First-principles data

Si<sub>3</sub>N<sub>4</sub>/GaN system (polar GaN orientations), Si atom (bonded to 4 N at 1.69 to 1.81 Å; 2.9 Å from the defect's centre; 3.2 Å into the amorphous Si3N4 from the interface at the N face (000-1) of GaN) at an N vacancy (charge +1; 5.5 Å into the amorphous Si3N4 from the interface at the Ga face (0001) of GaN) in a stack by r²SCAN ΔSCF on HSE06 geometries (remark: atoms' shifts narrowly missed their lab check; one small model of the interface; the frozen core made Si's shifts 12% too large in test molecules) => core-level shift (CLS) of Si 2p from its mean binding energy inside the pristine (defect-free) amorphous Si<sub>3</sub>N<sub>4</sub> 0.88 eV
amorphous oxide with a metal composition of In:Ga:Zn = 1:1:2, O atom (bonded to 1 In and 3 Zn; 3.73 Å from the defect) at an O vacancy (charge 0; the missing O was bonded to 1 In, 1 Ga and 2 Zn; nearest metals Ga at 1.7 Å, Zn at 1.7 Å, In at 1.8 Å, Zn at 2.3 Å and In at 3.4 Å) by r2SCAN meta-GGA (remark: not checked against measurements; a learned potential made the glass; with the core hole its sign may differ) => O 1s binding energy shift without final-state effects, relative to the O average in the defect-free film -0.31 eV, initial-state O 1s core-level shift (CLS) from the same atom's binding energy in the pristine structure -0.02 eV
Al at the Σ5 (001) twist GB in fcc Rh, one solute atom per 0.72 nm² by DFT (PBEsol) (remark: only its sign in r2SCAN was checked against measurements) => ΔW<sub>sep</sub> per solute atom (Rice-Wang), as-cleaved solute site, negative for embrittlement -0.05 eV
the gas-phase reaction ZrCl3(OSiH3) → ZrCl3 + OSiH3 by PBE0-D3(BJ) (remark: not checked against measurements) => bond strength as the dissociation enthalpy at T = 298 K 535.8 kJ/mol, ΔS<sub>rxn</sub> at 298 K and 1 bar 165 J/(mol K)
CH<sub>3</sub>CH(CH<sub>2</sub>)CH<sub>3</sub> on the Al/Ni-terminated (110) surface of NiAl by optB88-vdW//rev-vdW-DF2 (remark: the same calculation in rev-vdW-DF2 missed its lab check) => formation energy referenced to gas-phase CH<sub>4</sub> and H<sub>2</sub> 2.52 eV
an O vacancy near the interface of HfO2/SiO2 on Si0.75Ge0.25(001) strained to Si, 2.6 Å into the amorphous SiO2 from interface 1, the upper (001) face of Si0.75Ge0.25 against SiO2, total charge 0, reaction: among the atoms of Si-Si + H2, a step that breaks H-H and forms Hf-O, Si-H and Si-H by HISS (remark: one path at one site in one model; a more direct path may be much lower; not checked against measurements) => transition-state energy relative to the isolated neutral site and gas-phase H<sub>2</sub> 1.88 eV
bcc Mo(110) / 7.2 N atoms per nm² / hcp Ru(0001) junction, listed from the bottom up, matched at 14:15 surface cells, strained by up to 1.4%, each crystal's close-packed rows turned from the last one's by 11° by PBEsol + Landauer transport (remark: the same calculation in r2SCAN missed its lab check on sharp joins of pure metals; an idealized interface) => AR 1.10 fΩ m², electron reflection coefficient R (mean), bottom Mo side incidence 54.8 %, mean electron reflection probability for incidence from the upper Ru 66.7 %, area-normalised Landauer conductance, G/A 0.5520 ×10¹⁵ S/m²
the reaction HF* → F* + H* on Mo(321) by optB88-vdW//rev-vdW-DF2 (remark: the same calculation in rev-vdW-DF2 missed its lab check) => reaction barrier measured from the adsorbed reactant 0.12 eV, transition-state level on the energy profile, with the gas-phase reactant as zero -0.44 eV
Hf1 O4 Zr1 (space group P2<sub>1</sub>), Na substituting for Hf (NaHf), an ordered alloy, with the pure elements as reservoirs by rev-vdW-DF2 with HSE06 band edges (remark: not checked against measurements) => defect formation energy E^f for a mid-gap Fermi level 6.61 eV, stable charge state q at midgap E<sub>F</sub> -3 e
aqueous conversion of [Ni(CHO2)(H2O)5]⁺ (octahedral, triplet, ligand bound by 1 carboxyl O) to [Ni(CHO2)(H2O)4]⁺ (octahedral, triplet, ligand bound by 2 carboxyl O), balanced by liquid water; ligand, in any protonation state: formate by ωB97M-V/SMD//B3LYP-D4 with no outer waters (remark: not checked against measurements) => standard-state Gibbs free energy change (25 °C) 9.3 kJ/mol
gas-phase dissociative ionization e⁻ + AlCl(OSiMe3) → Al(OSiMe3) + Cl⁺ + 2 e⁻ by B2GP-PLYP-D3(BJ)//ωB97X-D3(BJ) (remark: not checked against measurements) => thermochemical threshold at 0 K 15.87 eV
bond-breaking step that turns adsorbed CH<sub>3</sub>NCH<sub>2</sub> into adsorbed CH<sub>3</sub>NCH plus hydrogen adatom on Hf/N-terminated HfN(100) by RPBE//rev-vdW-DF2 (remark: not checked against measurements; the program warned about an electronic state) => reaction energy E<sub>rxn</sub>, non-interacting separate adsorbates 0.15 eV